- α-cristobalite SiO2(101) with 2.4 OSiMe3 and 2.4 OH per nm², C atom (in C6H10; bonded to 2 C, and to C of the surface) of reacted 3-hexyne (turned into C7H13 (with CH3 from the slab, on Si)), coverage 0.61 per nm²: HSE06 ΔSCF on r²SCAN+rVV10 geometries (remark: not checked against measurements; one of several forms of this termination; other products may be lower) core-level C 1s binding-energy shift (relative to C bonded to 2 C in gaseous hexyne) -0.75 eV
- am-InGaZnO4, O atom (bonded to 1 Ga and 2 Zn; 3.87 Å from the defect) at interstitial H (charge +1; as a hydroxyl; nearest metals Zn at 2.4 Å, Zn at 2.5 Å, Zn at 2.5 Å, In at 2.7 Å and Ga at 2.9 Å): HSE06 on r²SCAN geometries (remark: such values missed their lab check; a learned potential made the glass) ¹⁷O quadrupole coupling constant (C_Q) 5.46 MHz
- amorphous mixed oxide of indium, gallium and zinc in the atomic proportions 3:1:1, In atom (neighbours O at 1.97, 2.04, 2.09 and 2.10 Å; nearest metal In at 3.06 Å; 2.56 Å from the defect) at an O vacancy (charge +1; the missing O was bonded to 4 In; nearest metals In at 2.1 Å, In at 2.2 Å, In at 2.6 Å, In at 2.6 Å and In at 3.7 Å): HSE06 on r²SCAN geometries (remark: a learned potential made the glass; it may ionize in a larger cell; this form is never the stable one in HSE06) site-projected s spin magnetisation (PAW sphere) 0.004 electrons, spin-up minus spin-down p occupancy of the atom's PAW sphere 0.000 electrons, d-orbital spin population in the atom's PAW sphere 0.000 electrons
- a Ge dangling bond (backed by three Ge) near the interface of GeO2 on Ge(001), 1.5 Å into the Ge from interface 2, total charge 0, reaction: Ge• + H2 → Ge-H + H: r2SCAN (remark: one path at one site in one model; the released atom ends up bonded, not free; the reactants have a lower arrangement; not checked against measurements) forward reaction barrier 0.77 eV
- β-silicon nitride, defect pair of a N vacancy and a Ge substitutional on Si, N site type: 3 × Si at mean 1.73 Å, spin polarization 1 μB at q = 0 and 0 μB at q = -1, metastable minimum used for q = -1: HSE06 (remark: such energies were too low in their lab check) photon energy of vertical emission on electron capture at charge 0, if radiative 1.71 eV, E_abs for electron photoemission to the conduction band from q = -1 (vertical) 3.84 eV, vertical emission energy for radiative capture of a hole by the defect in charge state -1 1.92 eV, vertical valence-band-to-defect transition energy, initial charge 0 4.05 eV
- gaseous Mo(CO)4(NMe3), name: tetracarbonyl(trimethylamine)molybdenum: ωB97M-V//ωB97X-D3(BJ) cation relaxation energy (E_rearranged − E_neutral geometry) -0.40 eV, E(anion, optimized) − E(anion, neutral geometry) -0.23 eV
- Zn at the [1-100](11-21) STGB in hcp Ru (tilt axis [1-100], boundary plane (11-21)), Γ = 1/0.84 atoms/nm²: r2SCAN (remark: not checked against measurements; the host has moments that may be an artifact) solute segregation energy at the fracture surface, lowest-energy site of both surfaces, relative to a substitutional site in bulk Ru (negative means attraction to the surface) -1.84 eV
- monoclinic HfO2 of space group P21/c with a cation-site Ce fraction of 6.25%, dopants filling adjacent cation planes in sequence normal to the polar phase's b axis, Hf30Ce2O64 cell at its equilibrium lattice parameters: HSE06 (remark: not checked against measurements) theoretical band gap E_g (counting any defect levels) 4.19 eV